We ran r²SCAN+D4 on triclinic Ag(C<sub>3</sub>H<sub>4</sub>N<sub>2</sub>)<sub>2</sub>(BF<sub>4</sub>) (#2) and found that its K<sub>0</sub> is 11 GPa.

When monoclinic Bi<sub>8</sub>WMo<sub>2</sub>TeO<sub>24</sub> (#4) is calculated with DFT-r2SCAN, the ΔE<sub>f</sub> is -1.6 eV atom⁻¹.

We ran r²SCAN+rVV10 on the monoclinic Ba<sub>2</sub>LaAg<sub>5</sub>Se<sub>6</sub> (100) surface (#12) and found that its specific surface energy is 0.7 J/m².

When hexagonal LiPdAs (#194) is calculated with DFT-r2SCAN, the density is 6.88 g/cm³, the decomposition energy ΔE<sub>d</sub> (compound minus competing phases) is 57 meV per atom, the crystal binding energy relative to isolated atoms is 3.41 eV atom⁻¹ and the density of states at the Fermi energy is 0.37 per eV per atom.

We ran r²SCAN+rVV10 on tetragonal SrIr<sub>2</sub>Ge<sub>2</sub> (#139) and found that its modulus of rigidity (G) is 77 GPa and its tensile modulus is 187 GPa.

We ran an independent-particle absorption spectrum (r²SCAN, shifted to HSE06's gap) on monoclinic YSiBr<sub>5</sub> (#11) and found that its calculated optical absorption edge minus bandgap is 0.00 eV, its birefringence Δn at 589 nm is 0.157 and its refractive index at a wavelength of 589 nm is 1.92.

We ran DFT-r2SCAN on monoclinic V<sub>5</sub>ReN<sub>3</sub> (#8) and found that its ΔE<sub>f</sub> is -0.9 eV atom⁻¹.

We ran perturbation theory (r²SCAN) on tetragonal Cu<sub>2</sub>CdSiS<sub>4</sub> (#121) (temperature: 600, bands: hse06, carriers: holes, doping: 21) and found that its AMSET input high-frequency relative permittivity is 6.8.

When monoclinic MnV<sub>5</sub>O<sub>12</sub> (#13) is calculated with HSE06, on the structure from r²SCAN+U, the high-frequency dielectric constant is 7.79.

When tetragonal RbNi<sub>2</sub>P<sub>2</sub> (#139) is calculated with DFT-r2SCAN, the density is 4.47 g/cm³, the decomposition energy ΔE<sub>d</sub> (compound minus competing phases) is 35 meV per atom, the crystal binding energy relative to isolated atoms is 3.93 eV atom⁻¹ and the density of states at the Fermi energy is 0.44 per eV per atom.

We ran DFT-r2SCAN on orthorhombic Ti<sub>4</sub>Be<sub>5</sub>Si<sub>3</sub> (#31) and found that its magnetization M is 0.0 Bohr magnetons per atom.

We ran ensemble Monte Carlo (on r²SCAN's valleys corrected by HSE06, with an input set by hand) on trigonal MgZn<sub>2</sub>Se<sub>2</sub>S (#156) (bands: hse06, direction: fastest, kelvin: 300, field: 100, length: 50, mass: 0.1) (remark: with an input chosen by hand) and found that its electron ⟨v⟩ over the first 50 nm travelled at F = 100 kV/cm is 3.75 10⁷ cm/s and its electron mobility parallel to the electric field (Monte Carlo) is 1000 cm² V⁻¹ s⁻¹.

We ran DFT-r2SCAN on the monoclinic Hg<sub>2</sub>GaSCl<sub>2</sub> (111) surface (#12) and found that its specific surface energy is 0.1 J/m².

When HgSe (Pnma) is calculated with DFT-HSE06, the calculated VBM–CBM gap is 1.7 eV. In experiments on HgSe (F-43m), the band gap is 0.0 eV (zero-gap material).

When B3 BeS (temperature: 300) is calculated with Boltzmann equation in r²SCAN, the r2SCAN direction-averaged lattice thermal conductivity κ<sub>L</sub> at 300 K is 150.1 W m-1 K-1, the smallest eigenvalue of the κ<sub>L</sub> tensor at 300 K (r2SCAN-BTE) is 150.06 W m-1 K-1, the r2SCAN Boltzmann-transport lattice thermal conductivity anisotropy (highest/lowest direction) at 300 K is 1.00, the mean fractional phonon linewidth at T = 300 K from r²SCAN Boltzmann transport calculations is 0.31 % and the fraction of the phonon thermal conductivity carried by interband tunneling at 300 K (r2SCAN BTE) is 0.50 %.

When orthorhombic Mg<sub>3</sub>BeS<sub>4</sub> (#31) is calculated with DFT-r2SCAN, the density is 2.14 g/cm³, the decomposition energy ΔE<sub>d</sub> (compound minus competing phases) is 51 meV per atom and the crystal binding energy relative to isolated atoms is 4.11 eV atom⁻¹.

We ran DFT-r2SCAN on orthorhombic LiSbO<sub>3</sub> (#52) and found that its density is 5.42 g/cm³, its decomposition energy ΔE<sub>d</sub> (compound minus competing phases) is -51 meV per atom and its crystal binding energy relative to isolated atoms is 4.38 eV atom⁻¹.

When the (10-11) surface of Y2Mg2Zn15 (R-3m) is calculated with DFT-r2SCAN, the specific surface energy is 1.2 J/m².

We ran r²SCAN+rVV10 on Tl2Zn3S4 (Ibam) and found that its density is 6.05 g/cm³, its decomposition energy ΔE<sub>d</sub> (compound minus competing phases) is 65 meV per atom and its crystal binding energy relative to isolated atoms is 3.18 eV atom⁻¹.

We ran DFT-r2SCAN on AuAlSeS (R3m) and found that its modulus of rigidity (G) is 27 GPa and its tensile modulus is 72 GPa.

We ran r²SCAN+rVV10 on tetragonal Ba<sub>4</sub>PtP<sub>2</sub> (#122) (temperature: 300) and found that its highest principal lattice thermal conductivity (LTC) at 300 K from an r2SCAN phonon BTE calculation is 1.25 W m-1 K-1, its isotropic average of the lattice thermal conductivity tensor at 300 K without isotopic disorder (phonon Boltzmann equation, r2SCAN meta-GGA) is 1.17 W m-1 K-1, its relative weight of four-phonon processes in the scattering of heat-conducting phonons at 300 K (r2SCAN Boltzmann transport) is 9.6 %, its phonon mean free path at 50% cumulative lattice thermal conductivity at 300 K (BTE, r2SCAN) is 22.6 nm, its BTE-calculated LTC along the a axis at 300 K using r2SCAN is 1.12 W m-1 K-1 and its b-axis κ<sub>l</sub> at T = 300 K obtained by solving the BTE with the r²SCAN functional is 1.12 W m-1 K-1.

We ran r²SCAN+U on Cu2Ta3NbO11 (Cc) and found that its density is 7.43 g/cm³ and its decomposition energy ΔE<sub>d</sub> (compound minus competing phases) is 24 meV per atom.

We ran r²SCAN+rVV10 on ScZrTi (P-6m2) (remark: the magnetic order is undecided) and found that its maximum local magnetic moment is 0.42 μ_B, its volume magnetization μ<sub>0M</sub> is 0.00 T, its modulus of the electron spin polarization P(E<sub>F</sub>) is 0.00 % and its FM stabilisation energy against the most favourable competing order is -1 meV per magnetic atom.

When tetragonal CuBe<sub>2</sub>BS<sub>4</sub> (#82) (temperature: 300) is calculated with Boltzmann equation in the hybrid HSE06, the average lattice thermal conductivity at 300 K from the Boltzmann transport equation (HSE06) is 23.00 W m-1 K-1, the HSE06 Boltzmann-transport lattice thermal conductivity κ<sub>l</sub> along the poorest-conducting direction at 300 K is 21.40 W m-1 K-1, the anisotropy factor κ<sub>lat</sub>(max)/κ<sub>lat</sub>(min) at T = 300 K from the BTE with the HSE06 hybrid functional is 1.11, the mean frequency-normalised phonon linewidth at 300 K from HSE06 Boltzmann transport is 0.76 % and the off-diagonal fraction κ<sub>OD</sub>/κ<sub>L</sub> at 300 K from phonon Boltzmann transport at the HSE06 level is 0.58 %.

When tetragonal CuBe<sub>2</sub>AlTe<sub>4</sub> (#82) (temperature: 300) is calculated with Boltzmann equation in PET-MAD, on a structure that the potential relaxed and DFT didn't, the off-diagonal share of the lattice thermal conductivity at 300 K in an MLIP-based BTE calculation is 0.32 %, the τ<sub>4ph</sub>⁻¹/τ<sub>tot</sub>⁻¹ for heat-carrying phonons at T = 300 K (machine-learned potential, Boltzmann equation) is 11.2 %, the MFP below which phonons contribute 50% of κ<sub>lat</sub> at 300 K (ML potential, BTE) is 214.2 nm, the κ<sub>lat</sub> (a axis, 300 K, MLIP-BTE) is 17.90 W m-1 K-1, the lattice thermal conductivity κ<sub>b</sub> at 300 K from BTE calculations with an ML potential is 17.90 W m-1 K-1 and the MLIP-based BTE lattice thermal conductivity along c at 300 K is 16.10 W m-1 K-1.

When calcite-type CrBO<sub>3</sub> (temperature: 300) is calculated with Boltzmann equation in PET-OMat, on a structure that the potential relaxed and DFT didn't, the mode-averaged relative phonon linewidth ⟨Γ/ω⟩ (MLFF + BTE, 300 K) is 0.51 %, the off-diagonal share of the lattice thermal conductivity at 300 K in an MLIP-based BTE calculation is 0.89 %, the τ<sub>4ph</sub>⁻¹/τ<sub>tot</sub>⁻¹ for heat-carrying phonons at T = 300 K (machine-learned potential, Boltzmann equation) is 3.3 % and the MFP below which phonons contribute 50% of κ<sub>lat</sub> at 300 K (ML potential, BTE) is 81.4 nm.

When BaMg2WN4 (I-42m) is calculated with DFT-HSE06, the calculated VBM–CBM gap is 3.5 eV.

When YPaO4 (I41/amd) (temperature: 300) is calculated with Boltzmann equation in PET-MAD, on a structure that the potential relaxed and DFT didn't, the direction-averaged lattice thermal conductivity at 300 K from the phonon BTE with a machine-learning interatomic potential is 5.60 W m-1 K-1, the lattice thermal conductivity (LTC) along the highest-LTC direction, MLFF-based BTE, 300 K is 5.66 W m-1 K-1, the lowest directional lattice thermal conductivity at 300 K from the Boltzmann transport equation with a machine-learning interatomic potential is 5.48 W m-1 K-1, the highest-to-lowest directional ratio of lattice thermal conductivity κ<sub>l</sub> at 300 K obtained by solving the BTE with a machine learning potential (MLP) is 1.03, the directionally averaged lattice thermal conductivity κ<sub>L</sub> of the isotopically pure crystal at 300 K from the phonon BTE with an ML potential is 5.60 W m-1 K-1 and the mode-averaged relative phonon linewidth ⟨Γ/ω⟩ (MLFF + BTE, 300 K) is 4.28 %.

When hexagonal LiCuSi (#194) is calculated with DFT-r2SCAN, the magnetization M is 0.0 Bohr magnetons per atom.

We ran DFT-r2SCAN on orthorhombic InSi<sub>2</sub>P (#31) and found that its electronic contribution to the dielectric constant from r2SCAN is 11.05.

We ran DFT-r2SCAN on monoclinic Mo<sub>7</sub>N<sub>8</sub> (#10) and found that its density is 8.33 g/cm³, its decomposition energy ΔE<sub>d</sub> (compound minus competing phases) is 55 meV per atom, its crystal binding energy relative to isolated atoms is 5.71 eV atom⁻¹ and its density of states at the Fermi energy is 0.30 per eV per atom.

When tetragonal Ni<sub>2</sub>Pd<sub>3</sub> (#129) is calculated with DFT-r2SCAN, the ΔE<sub>f</sub> is 0.0 eV atom⁻¹.